{"formula": "bare monoclinic HfO2(001)", "case": "F atom (bonded to 2 Hf of the surface; F-surface Hf 2.05 to 2.19 Å) of reacted ClF3 (split into ClF (on O) and 2 × F (on Hf)), coverage 0.95 per nm²", "xc": "HSE06 ΔSCF on r2SCAN+rVV10 geometries", "remark": "not checked against measurements; the surface is metastable, as it has a lower form; other products may be lower", "F 1s core-electron binding-energy shift relative to molecular ClF3 in the gas phase, F bound to Cl, mean over 3 atoms [eV]": -1.96}
{"formula": "SiO2(101) (α-cristobalite, 4.9 single silanols/nm²)", "case": "band of the bend of CH bonded to two C and Zr (the 5th highest in wavenumber of 6 such; 2 modes per cell) at the reacting site after the step O-SiMe3* + ZrCp(NMe2)3 → O-Zr(C5H5)(NMe2)2* + SiMe3(NMe2) (earlier: SiMe3(NMe2) binds at O-H and loses NMe2 as HNMe2), 1.6 nm² surface cell", "xc": "r2SCAN+rVV10", "remark": "not checked against measurements; the product may have lower forms", "IR intensity per cell from the dynamic dipole normal to the surface [km/mol]": 0.7}